{"formula": "L12-ordered CoPt3", "case": "(111) face, film thickness 6.6 Å", "xc": "optB86b-vdW", "DOS near EF (about ±0.2 eV) [states/eV per atom]": 1.602, "spin polarization near EF [%]": -50.91, "largest atomic spin magnetic moment [Bohr magnetons]": 2.043}
{"formula": "LaPd2Al2 intermetallic", "sg": "P4/nmm", "case": "Pd_Al^{0} defect (4-fold site), 30 atoms/cell", "xc": "HSE", "DOS near EF (about ±0.4 eV) [states/eV per atom]": 0.558}
{"formula": "Pb7SnS6Se2", "sg": "P-1", "case": "Ge_Pb defect (next to 5 S and 1 Se), substitution level 1/14", "xc": "SevenNet-0 (machine-learned potential)", "ΔE_sub [eV]": 0.68}
{"formula": "TiPt6Ga intermetallic", "sg": "P4/mmm", "case": "N_i^{0} defect, relative to the pure elements, supercell of 32 atoms", "xc": "r2SCAN+SOC", "E_form [eV]": 2.64}
{"formula": "H2MnPCO6", "sg": "C2/m", "xc": "r2SCAN+rVV10", "largest atomic spin magnetic moment [Bohr magnetons]": 4.421}
{"formula": "Y2Co12P7 (yttrium cobalt phosphide)", "sg": "P-6", "case": "As_P defect (site 1 of 3), substitution level 1/14", "xc": "GGA-PBEsol", "ΔE_sub [eV]": 1.00}
{"formula": "Ti2SnO6 (titanium tin oxide)", "sg": "P-31m", "xc": "optPBE-vdW", "me* [m_e]": 0.82}
{"formula": "Cd3Hg2ZnTe6", "sg": "P1", "case": "neutral Zn-on-Cd antisite (site 2 of 3), 36-atom cell", "xc": "HSE", "computed largest eigenvalue gap in the neighborhood of the Fermi level [eV]": 1.073, "computed energy gap between occupied and unoccupied states [eV]": 1.073}